Simulation summary

PBE run on CrNbO4 (I41md), (110) surface, 7.0 Å film finished: surface energy = 0.93 J m⁻²
PBEsol run on ilmenite-type ZnSnO3 (R-3), (0001) surface, 9.4 Å film finished: surface energy = 0.48 J m⁻²
PBE run on Au2O3 (Fdd2), (010) surface, 6.4 Å film (remark: doubtful: it includes the strain energy of another functional's geometry) finished: surface energy = 1.22 J m⁻²
r2SCAN run on (001)-oriented WTiIr2O8 surface (Immm), 9.8 Å thin film finished: surface energy = 1.02 J m⁻²
MACE-MPA-0 (machine-learned potential) run on (100)-oriented In4GaSb5 surface (Imm2), 6.8 Å thin film finished: surface energy = 0.40 J m⁻²
r2SCAN run on (11-20)-oriented CuPt-ordered InGaSb2 surface (R3m), 8.9 Å thin film finished: surface energy = 0.45 J m⁻²
r2SCAN run on (010)-oriented Fe3CoNi2 surface (C2/m), 7.2 Å thin film (remark: doubtful: it includes the strain energy of another functional's geometry) finished: surface energy = 2.49 J m⁻²
MACE-MPA-0 (machine-learned potential) run on (110)-oriented chalcopyrite ZnGeAs2 surface, 4.0 Å thin film finished: surface energy = 0.50 J m⁻²